DFT results

According to harmonic transition-state theory on RPBE//rev-vdW-DF2, Ti(C₂H₅)Br₃* decomposition to TiBr₃* + C₂H₅* on an Al-terminated γ-TiAl(110) slab (remark: may include the slab's own magnetism) has a base-10 logarithm of the per-site reverse rate constant in s⁻¹ at 300 °C and unit coverages of 6.3. At the rev-vdW-DF2 level, CHCO(ads) → CHC(ads) + O(ads) on the Rh(211) surface (remark: not checked against measurements) shows a ΔrE for separately adsorbed species of -0.33 eV. According to r²SCAN-D4//ωB97X-D3(BJ), the gas-phase dissociation Se(NMe2)(OH) → Se(NMe2) + OH (remark: not checked against measurements) has a bond cleavage energy at 0 K of 2.46 eV. At the DD-RSH-CAM level, interstitial Cl in Si2ON2 in Cmc21 (remark: a lower state may be missing; this method missed its lab check) shows a maximum stable charge state, q_max of 1 e and a lowest charge state that is stable of -1 e. At the RPBE + harmonic transition-state theory on rescaled rev-vdW-DF2 geometries and vibrations level, outward diffusion of H at the stepped Ir(211) surface (1.4 H atoms/nm², from its most stable site 2.15 to 4.3 Å deep to that up to 2.15 Å deep, no tunneling) shows a base-10 logarithm of the rate constant in s⁻¹ at 200 °C of 7.5, a base-10 logarithm of the rate constant in s⁻¹ at 300 °C of 8.3 and a base-10 logarithm of the rate constant in s⁻¹ at 400 °C of 8.9. At the r²SCAN ΔSCF level, an O atom (neighbours Ga at 1.82 Å (which has 4 O), Zn at 2.02 Å (5 O), In at 2.08 Å (5 O); 2.38 Å from the defect) at an O vacancy (charge +2; the missing O was bonded to 1 In and 2 Ga; nearest metals In at 2.3 Å, Ga at 2.5 Å, Zn at 2.9 Å, Ga at 3.1 Å and Ga at 3.5 Å) in amorphous InGaZnO4 of low density (5.53 g/cm³) (remark: not checked against measurements; a learned potential made the glass; without the cell's charged background, about 0.2 eV higher per unit of positive charge) shows an O 1s XPS binding energy shift vs. the mean over O atoms in the defect-free film of 0.46 eV. At the transition-state theory on CCSD(T)//PBE0-D3(BJ) level, the gas-phase reaction AlH3(NMe3) + H2O → AlH2(OH)(NMe3) + H2 (remark: not checked against measurements; the barrier from the reactants' complex may be much higher) shows a decadic logarithm of the rate per molecule (s⁻¹) at T = 200 °C with 100 Pa of the co-reactant of -1.3, a decadic logarithm of the rate per molecule (s⁻¹) at T = 300 °C with 100 Pa of the co-reactant of -0.5 and a decadic logarithm of the rate per molecule (s⁻¹) at T = 400 °C with 100 Pa of the co-reactant of 0.0. According to r2SCAN, interstitial H in a stack of amorphous HfO2 and amorphous SiO2 between TiN(001) electrodes with 1.7 more O per nm² (3.2 Å inside the electrode from interface 1 (with the amorphous HfO2), 8.6×10¹³ per cm²) (remark: one site in one model; only its sign was checked against measurements) has a change in n-type Schottky barrier height, ΔSBH_n (positive with rising EWF) of -0.02 eV. According to PBEsol ΔSCF on r²SCAN geometries, an Al atom (bonded to 3 O at 1.80 to 1.91 Å, 1 W at 2.65 Å and 1 Al at 2.81 Å; 2.4 Å into the amorphous Al2O3 from the electrode's outer plane) in a stack of W(110)/a-Al₂O₃/W(110) (remark: atoms' shifts narrowly missed their lab check; one small model of the interface; the stack has a lower, rebuilt form; the shift's zero is unsure by a few tenths of an eV; the frozen core made Al's shifts 12% off in test molecules) has an Al 2p BE shift (reference: mean peak position in amorphous Al₂O₃, 3–5.5 Å from the metal) of -1.69 eV, an initial-state term of ΔEB(Al 2p) relative to the mean EB at 3–5.5 Å from the metal in the a-Al₂O₃ of -0.91 eV and a final-state part of the Al 2p CLS (vs. a-Al₂O₃ mean, 3–5.5 Å from the metal) of -0.78 eV. According to RPBE-D3//r²SCAN+rVV10, atomic O adsorbed on α-cristobalite SiO2(101) with 4.9 single silanols per nm² (at an adsorbate coverage of 0.61 per square nanometre) (remark: the same calculation in r2SCAN+rVV10 missed its lab check; at best metastable, as a reacted form is lower in r2SCAN+rVV10; a bond of the surface opens) has an adsorption energy, defined as E(adsorbate/surface) − E(surface) − E(free adsorbate) of -1.08 eV and an energy of adsorption from half an isolated O₂ molecule of 1.81 eV. At the HSE06 level, the Sb–vacancy complex (Sb_{Si}–V_{Si}) in c-silicon (charge -2, spin 1/2, about D3d symmetry, nucleus: Si with 4 Si at 2.36 to 2.39 Å, 2.39 Å from the atom with the most spin, mean of 6 alike) (remark: probably depends on the cell's size; sensitive to the k-mesh; rough, as it's sensitive to the k-mesh; the isotropic part lacks core polarization) shows a ²⁹Si A-tensor principal component of least magnitude of -10.3 MHz, a middle principal silicon-29 HFC value by magnitude of -10.7 MHz and a ²⁹Si principal hyperfine coupling constant of largest magnitude of -18.5 MHz. At the rev-vdW-DF2//r²SCAN+rVV10 level, the removal of one surface atom as GaF3(g) on initially bare (101̄0)-oriented GaN after a surface uptake of 6.1 × 10¹⁴ HF/cm² (0.99 nm² supercell) (remark: not checked against measurements; an upper bound) shows a lowest removal energy found among the sites, with any ligands supplied by the surface of 6.57 eV.